First-principles data

Crystal  Symmetry  System  Functional  Result
Ga2Al5N7  Imm2  C substituting for N (site 2 of 4), 2.86% C  DFT (r2SCAN)  lattice constant a 3.125 Å; lattice constant b 21.78 Å; lattice constant c 4.421 Å; mean distance from the doped site to its 4 nearest neighbours 1.970 Å; change in volume per atom 0.528 %
ordered Y2Si0.5Ge0.5S  I-4m2, tetragonal  (100) facet, 8.5 Å slab  r2SCAN+SOC  density of states within about 0.2 eV of the Fermi level 0.171 states/eV per atom
Co3Cu  -  (11-20) slab, ≈7-Å-thick layer, film plane {110} in the underlying cubic frame, outermost Cu exchanged for Pt  DFT (r2SCAN)  work function 4.7 eV
Ca3Mg4La  P4/mmm  (110) surface, 13.8 Å film  DFT (PBEsol)  work function 3.2 eV